First-principles data

[HSE06+BSE] trigonal Sr₃SSe₂ (No. 164), -0.5% uniaxial deformation along [1-100]: refractive index at 589 nm with excitons = 2.471
[HSE06+BSE] tetragonal GaAl₄N₅ (gallium aluminum nitride) (No. 87), under 16 GPa: refractive index at 589 nm with excitons = 2.292